{"compound": "low-density amorphous InGaZnO4 (5.24 g/cm³)", "system": "O atom (neighbours Ga at 1.84 Å (which has 4 O), Ga at 1.88 Å (3 O), In at 2.07 Å (5 O); 2.97 Å from the defect) at an O vacancy (charge 0; the missing O was bonded to 1 In, 1 Ga and 1 Zn; nearest metals Ga at 1.5 Å, Zn at 1.7 Å, In at 2.3 Å, Zn at 3.0 Å and Zn at 3.2 Å)", "method": "LAK on r2SCAN geometries", "remark": "such values missed their lab check; a learned potential made the glass; the structure isn't a minimum in HSE06", "¹⁷O C_Q [MHz]": 4.96, "η (EFG)": 0.36}